{"formula": "LaAgPdAu", "sg": "Pmmm, no. 47", "xc": "r2SCAN", "E_f [eV atom⁻¹]": -0.46}